Simulation summary

cubic Y2O3 (space group Ia-3), Cl_{O}, charge +1, atom: Y with 5 O at 2.16 to 2.29 Å and 1 Cl at 2.76 Å, 2.8 Å from the defect by r²SCAN ΔSCF (remark: such values missed their lab check, which had only other elements) → Y 3d core-level shift relative to the same site in the perfect crystal 0.56 eV, Y 3d core-level binding energy shift relative to the average over Y sites in the perfect crystal 0.53 eV, initial-state Y 3d binding-energy shift with respect to the corresponding site in the pristine crystal 0.59 eV, final-state relaxation contribution to the Y 3d BE shift from the perfect-lattice value at the same site -0.03 eV